First-principles data

formula & symmetry & method & result \\
\hline
Ca$_{3}$MgF$_{8}$ (calcium magnesium fluoride) & Immm, #71 & hybrid DFT (HSE06) & mean nearest-neighbour (NN) distance of calcium for a coordination number of 6 2.259 Å \\
CaMgCo$_{3}$O$_{8}$ (calcium magnesium cobalt oxide) & Cm, #8 & DFT (r2SCAN) & mean nearest-neighbour (NN) distance of calcium for a coordination number of 6 2.268 Å; mean nearest-neighbour (NN) distance of magnesium for a coordination number of 6 2.158 Å \\
Ca$_{2}$V$_{2}$O$_{7}$ (calcium vanadium oxide) & C2/m, #12 & hybrid DFT (HSE06) & mean nearest-neighbour (NN) distance of calcium for a coordination number of 6 2.372 Å \\
Ca3EuGe2As4 & Cm & DFT (PBEsol) & mean nearest-neighbour (NN) distance of calcium for a coordination number of 6 3.041 Å; mean nearest-neighbour (NN) distance of europium for a coordination number of 6 3.064 Å \\
SrCa$_{2}$Mg$_{3}$O$_{6}$ (strontium calcium magnesium oxide) & C2/m, #12 & hybrid DFT (HSE06) & mean nearest-neighbour (NN) distance of calcium for a coordination number of 6 2.363 Å; mean nearest-neighbour (NN) distance of magnesium for a coordination number of 6 2.240 Å \\